First-principles data

ordered Sn₀.₅Ge₀.₂₅Si₀.₂₅ (R3m)
functional: DFT (PBE)
a-axis lattice constant: 4.343 Å
c: 21.26 Å
ρ: 4.851 g/cc
mean nearest-neighbour (NN) spacing: 2.544 Å
minimum interatomic distance excluding H atoms: 2.427 Å